DFT results

When a freestanding sheet of TaSe2 (space group R-3m) (1L nanosheet) is calculated with rVV10, the energy of formation is -0.61 eV per atom.

When Zn6Mg2SeSTe6 (space group Cm) is calculated with N12, the energy of formation is -0.56 eV per atom.

We ran PET-OMAD-S (machine-learned potential) on AuLa2 (space group Pnma) and found that its energy of formation is -0.67 eV per atom.

We ran PET-MAD-S 1.6 (machine-learned potential) on Pt2La8Se2TeS3 (space group C2/m) and found that its energy of formation is -2.01 eV per atom.

We ran r2SCAN meta-GGA on Zn3Au5PdMg3 (space group Imm2) and found that its energy of formation is -0.47 eV per atom.

We ran mBEEF on Cd2RbCsP2 (space group P-3m1) (remark: doubtful: it includes the strain energy of another functional's geometry) and found that its energy of formation is -0.42 eV per atom.

We ran HSE06 hybrid DFT on HfLa4As5 (space group I4) (remark: doubtful: it includes the strain energy of another functional's geometry) and found that its energy of formation is -1.63 eV per atom.

We ran MS-B86bl on IrNbTaTi (space group F-43m) (remark: doubtful: it includes the strain energy of another functional's geometry) and found that its energy of formation is -0.50 eV per atom.

When Fe2AlB2 (space group P4/mbm) is calculated with PET-OMat-S (machine-learned potential), the energy of formation is -0.35 eV per atom.

When a freestanding sheet of Sn3VSSe7 (space group Pm) (1L nanosheet) is calculated with DFT-LDA (remark: doubtful: it includes the strain energy of another functional's geometry), the energy of formation is -0.35 eV per atom.

When AgSbSe (space group Pnma) is calculated with DFT (PBEsol), the energy of formation is -0.04 eV per atom.

When Mn2FeB2 (space group P4/mbm) is calculated with TM (remark: doubtful: it includes the strain energy of another functional's geometry), the energy of formation is -0.46 eV per atom.

We ran HSE06 hybrid DFT on Zn2Ni3Zr (space group P-3m1) (remark: doubtful: it includes the strain energy of another functional's geometry) and found that its energy of formation is -0.32 eV per atom.

When Ga2Zn2Sc (space group I4/mmm) is calculated with DFT (PBEsol), the energy of formation is -0.35 eV per atom.

When Bi2Ba3S8 (space group P-3m1) is calculated with DFT (PBEsol), the energy of formation is -0.88 eV per atom.

When PtPd2CoSe6 (space group R-3) is calculated with OFR2, the energy of formation is -0.29 eV per atom.